Simulation summary

| Crystal | Case | Theory | Remark | Result |
|---|---|---|---|---|
| amorphous indium zinc oxide with an atomic In:Zn ratio of 1:5 | O atom (bonded to 1 In and 3 Zn; 2.76 Å from the defect) at two interstitial H from a split H2 (charge 0; as one H on metal and a hydroxyl; the metals nearest to either H are Zn at 1.6 Å, Zn at 2.4 Å, Zn at 2.5 Å, In at 2.6 Å and In at 2.7 Å) | LAK on r2SCAN geometries | such values missed their lab check; a learned potential made the glass; includes a lasting rearrangement of the glass | quadrupole coupling C_Q of ¹⁷O 2.43 MHz |
| Ga2O3 in the amorphous state | O atom (bonded to 3 Ga; 3.79 Å from the defect) at interstitial H (charge +1; as a hydroxyl; nearest metals Ga at 2.4 Å, Ga at 2.5 Å, Ga at 2.8 Å, Ga at 3.0 Å and Ga at 3.1 Å) | DFT (r2SCAN) | such values missed their lab check; a learned potential made the glass; includes a lasting rearrangement of the glass; the sign means little, as η is near 1 | quadrupole coupling C_Q of ¹⁷O -4.66 MHz; field-gradient asymmetry η 0.99 |
| amorphous In-Zn oxide (In:Zn = 5:1) | O atom (bonded to 3 In; to 4 In without the defect; 2.92 Å from the defect) at an O vacancy (charge +2; the missing O was bonded to 3 In; nearest metals In at 2.3 Å, In at 2.5 Å, In at 3.2 Å, In at 3.6 Å and In at 3.7 Å) | LAK on r2SCAN geometries | such values missed their lab check; a learned potential made the glass; includes a lasting rearrangement of the glass | quadrupole coupling C_Q of ¹⁷O 3.34 MHz |
| amorphous In-Ga-Zn oxide (In:Ga:Zn = 1:3:6) | O atom (bonded to 1 In, 1 Ga and 2 Zn; 2.80 Å from the defect) at interstitial H (charge +1; as a hydroxyl; nearest metals Ga at 2.4 Å, Ga at 2.5 Å, Zn at 2.6 Å, Zn at 2.7 Å and Ga at 2.9 Å) | LAK on r2SCAN geometries | such values missed their lab check; a learned potential made the glass | quadrupole coupling C_Q of ¹⁷O -2.07 MHz |
| amorphous indium gallium oxide with an atomic In:Ga ratio of 3:1 | O atom (neighbours Ga at 1.86 Å (which has 5 O), In at 2.19 Å (6 O), In at 2.23 Å (4 O), In at 2.24 Å (6 O); 3.26 Å from the defect) at an O vacancy holding one H (charge -1; as H on metal; the missing O was bonded to 4 In; nearest metals In at 2.0 Å, In at 2.3 Å, In at 2.3 Å, In at 2.3 Å and In at 3.6 Å) | LAK on r2SCAN geometries | such values missed their lab check; a learned potential made the glass; it may ionize in a larger cell; metals trap two of the electrons, and in HSE06 such forms are almost never as stable as charge +1; the sign means little, as η is near 1 | quadrupole coupling C_Q of ¹⁷O 2.52 MHz; field-gradient asymmetry η 0.98 |
| amorphous Ga-Zn oxide (Ga:Zn = 5:1) | O atom (bonded to 2 Ga and 1 Zn; 2.86 Å from the defect) at an O vacancy (charge 0; the missing O was bonded to 3 Ga; nearest metals Ga at 1.5 Å, Ga at 1.6 Å, Ga at 2.1 Å, Ga at 3.6 Å and Ga at 3.7 Å) | DFT (r2SCAN) | such values missed their lab check; a learned potential made the glass | quadrupole coupling C_Q of ¹⁷O 4.81 MHz; field-gradient asymmetry η 0.55 |
| non-crystalline InGaZnO4 formed by cooling at 3 kelvin per picosecond | O atom (bonded to 1 In and 3 Zn; 3.99 Å from the defect) at an O vacancy holding one H (charge -1; as H on metal; the missing O was bonded to 2 In and 2 Zn; nearest metals In at 1.7 Å, Zn at 1.9 Å, In at 2.1 Å, Zn at 2.4 Å and Ga at 3.4 Å) | LAK on r2SCAN geometries | such values missed their lab check; a learned potential made the glass; it may ionize in a larger cell; metals trap two of the electrons, and in HSE06 such forms are almost never as stable as charge +1 | quadrupole coupling C_Q of ¹⁷O -2.40 MHz |
| amorphous In-Ga-Zn oxide (In:Ga:Zn = 1:4:1) | O atom (neighbours Ga at 1.92 Å (which has 5 O), Ga at 1.95 Å (3 O), Zn at 2.04 Å (4 O), Ga at 2.14 Å (6 O); 2.47 Å from the defect) at an O vacancy holding two H (charge 0; as two H on metals; the missing O was bonded to 1 In, 1 Ga and 1 Zn; nearest metals Ga at 1.7 Å, Zn at 2.1 Å, In at 2.3 Å, Ga at 3.3 Å and Ga at 3.7 Å) | DFT (r2SCAN) | such values missed their lab check; a learned potential made the glass | quadrupole coupling C_Q of ¹⁷O -2.29 MHz; field-gradient asymmetry η 0.70 |
| amorphous In-Ga-Zn oxide (In:Ga:Zn = 1:3:2) | O atom (bonded to 2 Ga and 1 Zn at 1.81 to 2.01 Å), defect-free, quenched sample 6 | LAK on r2SCAN geometries | such values missed their lab check; a learned potential made the glass | quadrupole coupling C_Q of ¹⁷O 5.88 MHz |
| amorphous In-Ga-Zn oxide (In:Ga:Zn = 2:1:3) | O atom (neighbours Zn at 1.91 Å (which has 4 O), Zn at 1.93 Å (4 O), Zn at 1.96 Å (4 O); 3.11 Å from the defect) at an O vacancy (charge +2; the missing O was bonded to 2 In and 2 Zn; nearest metals Zn at 1.8 Å, In at 2.6 Å, Zn at 2.6 Å, In at 2.7 Å and In at 3.4 Å) | DFT (r2SCAN) | such values missed their lab check; a learned potential made the glass; includes a lasting rearrangement of the glass | quadrupole coupling C_Q of ¹⁷O 2.22 MHz; field-gradient asymmetry η 0.41 |
| amorphous Ga-Zn oxide (Ga:Zn = 1:2) | O atom (bonded to 1 Ga and 3 Zn; 2.63 Å from the defect) at an O vacancy (charge 0; the missing O was bonded to 1 Ga and 3 Zn; nearest metals Zn at 1.6 Å, Zn at 1.7 Å, Ga at 1.8 Å, Zn at 2.3 Å and Zn at 3.5 Å) | HSE06 on r2SCAN geometries | such values missed their lab check; a learned potential made the glass | quadrupole coupling C_Q of ¹⁷O 1.79 MHz |
| amorphous mixed oxide of indium, gallium and zinc in the atomic proportions 3:2:1 | O atom (bonded to 2 In, 1 Ga and 1 Zn; to 1 In, 1 Ga and 1 Zn without the defect; 2.73 Å from the defect) at an O vacancy (charge +2; the missing O was bonded to 1 In and 2 Ga; nearest metals Ga at 1.7 Å, In at 2.4 Å, Ga at 2.9 Å, Ga at 3.0 Å and In at 3.4 Å) | HSE06 on r2SCAN geometries | such values missed their lab check; a learned potential made the glass; includes a lasting rearrangement of the glass; the sign means little, as η is near 1 | quadrupole coupling C_Q of ¹⁷O 4.89 MHz |
| amorphous Ga-Zn oxide (Ga:Zn = 1:5) | O atom (bonded to 4 Zn; 2.98 Å from the defect) at an O vacancy holding one H (charge +1; as H on metal; the missing O was bonded to 4 Zn; nearest metals Zn at 1.8 Å, Zn at 1.9 Å, Zn at 2.6 Å, Zn at 2.7 Å and Zn at 3.1 Å) | HSE06 on r2SCAN geometries | such values missed their lab check; a learned potential made the glass | quadrupole coupling C_Q of ¹⁷O -1.76 MHz |
| amorphous gallium zinc oxide with an atomic Ga:Zn ratio of 2:1 | O atom (bonded to 3 Ga; 2.68 Å from the defect) at an O vacancy holding one H (charge +1; as H on metal; the missing O was bonded to 2 Ga and 1 Zn; nearest metals Zn at 1.7 Å, Ga at 1.8 Å, Ga at 3.1 Å, Ga at 3.3 Å and Ga at 3.3 Å) | DFT (r2SCAN) | such values missed their lab check; a learned potential made the glass | quadrupole coupling C_Q of ¹⁷O 6.26 MHz; field-gradient asymmetry η 0.35 |
| amorphous gallium zinc oxide with an atomic Ga:Zn ratio of 1:1 | O atom (bonded to 2 Ga and 2 Zn; 2.71 Å from the defect) at an O vacancy holding one H (charge -1; as H on metal; the missing O was bonded to 2 Ga and 1 Zn; nearest metals Zn at 1.7 Å, Ga at 1.7 Å, Ga at 2.1 Å, Zn at 3.4 Å and Ga at 3.5 Å) | HSE06 on r2SCAN geometries | such values missed their lab check; a learned potential made the glass; metals trap two of the electrons | quadrupole coupling C_Q of ¹⁷O -2.59 MHz |
| amorphous indium gallium oxide with an atomic In:Ga ratio of 1:5 | O atom (bonded to 2 Ga at 1.81 to 1.83 Å) (the lower in coupling of 2 such), melt-quench model no. 6, without defects | r2SCAN with semicore states | such values missed their lab check; a learned potential made the glass; the sign means little, as η is near 1 | quadrupole coupling C_Q of ¹⁷O -4.86 MHz |
| amorphous indium zinc oxide with an atomic In:Zn ratio of 2:1 | O atom (bonded to 3 In and 1 Zn at 1.98 to 2.22 Å), melt-quench model no. 4, without defects | LAK on r2SCAN geometries | such values missed their lab check; a learned potential made the glass | quadrupole coupling C_Q of ¹⁷O 0.56 MHz |
| amorphous mixed oxide of indium, gallium and zinc in the atomic proportions 3:1:1 | O atom (bonded to 2 Ga and 1 Zn; 2.88 Å from the defect) at an O vacancy holding one H (charge -1; as H on metal; the missing O was bonded to 2 In and 2 Zn; nearest metals Zn at 1.7 Å, Zn at 1.9 Å, In at 2.4 Å, Zn at 2.5 Å and Ga at 3.2 Å) | DFT (r2SCAN) | such values missed their lab check; a learned potential made the glass; it may ionize in a larger cell; metals trap two of the electrons, and in HSE06 such forms are almost never as stable as charge +1; includes a lasting rearrangement of the glass | quadrupole coupling C_Q of ¹⁷O 4.43 MHz; field-gradient asymmetry η 0.67 |
| amorphous indium zinc oxide with an atomic In:Zn ratio of 1:2 | O atom (bonded to 2 In and 1 Zn; to 2 In and 2 Zn without the defect; 2.44 Å from the defect) at an O vacancy (charge +2; the missing O was bonded to 2 In and 2 Zn; nearest metals Zn at 1.9 Å, In at 1.9 Å, Zn at 2.0 Å, In at 2.5 Å and Zn at 3.0 Å) | HSE06 on r2SCAN geometries | such values missed their lab check; a learned potential made the glass | quadrupole coupling C_Q of ¹⁷O 4.27 MHz |
| amorphous indium gallium oxide with an atomic In:Ga ratio of 1:2 | O atom (bonded to 2 In and 1 Ga; to 3 In and 1 Ga without the defect; 2.45 Å from the defect) at an O vacancy holding one H (charge +1; as H on metal; the missing O was bonded to 2 In and 2 Ga; nearest metals Ga at 1.9 Å, In at 2.1 Å, In at 2.3 Å, Ga at 2.5 Å and Ga at 3.7 Å) | DFT (r2SCAN) | such values missed their lab check; a learned potential made the glass; the structure isn't a minimum in HSE06 | quadrupole coupling C_Q of ¹⁷O 4.09 MHz; field-gradient asymmetry η 0.59 |
| amorphous mixed oxide of indium, gallium and zinc in the atomic proportions 2:1:2 | O atom (bonded to 3 In and 1 Zn at 2.10 to 2.22 Å), melt-quench model no. 5, without defects | LAK on r2SCAN geometries | such values missed their lab check; a learned potential made the glass | quadrupole coupling C_Q of ¹⁷O -2.35 MHz |
| In2O3 in the amorphous state | O atom (bonded to 4 In; 3.85 Å from the defect) at interstitial H (charge +1; as a hydroxyl; nearest metals In at 2.5 Å, In at 2.6 Å, In at 2.7 Å, In at 2.8 Å and In at 3.0 Å) | HSE06 on r2SCAN geometries | such values missed their lab check; a learned potential made the glass; the sign means little, as η is near 1 | quadrupole coupling C_Q of ¹⁷O -1.64 MHz |
| amorphous indium gallium oxide with an atomic In:Ga ratio of 2:1 | O atom (bonded to 3 In; 3.37 Å from the defect) at interstitial H (charge -1; as a hydroxyl; nearest metals In at 2.8 Å, In at 2.9 Å, Ga at 2.9 Å, In at 3.0 Å and In at 3.1 Å) | LAK on r2SCAN geometries | such values missed their lab check; a learned potential made the glass; metals trap two of the electrons, and in HSE06 such forms are almost never as stable as charge +1; includes a lasting rearrangement of the glass | quadrupole coupling C_Q of ¹⁷O 5.39 MHz |
| amorphous mixed oxide of indium, gallium and zinc in the atomic proportions 1:2:1 | O atom (bonded to 1 In, 1 Ga and 1 Zn; 3.31 Å from the defect) at interstitial H (charge -1; as a hydroxyl; nearest metals Ga at 2.3 Å, Ga at 2.4 Å, In at 2.5 Å, Ga at 2.6 Å and In at 2.9 Å) | DFT (r2SCAN) | such values missed their lab check; a learned potential made the glass; metals trap two of the electrons, and in HSE06 such forms are almost never as stable as charge +1; includes a lasting rearrangement of the glass | quadrupole coupling C_Q of ¹⁷O 4.91 MHz; field-gradient asymmetry η 0.24 |